DFT results

At the DFT-HSE06 level, Ni3N (P6322, #182) shows a density of states within about 0.4 eV of the Fermi level of 0.375 states/eV per atom.
At the r2SCAN+SOC level, Ce substituting for Mo in Mo3Ir (Pm-3n) (1 in 24) shows a density of states within about 0.4 eV of the Fermi level of 1.010 states/eV per atom.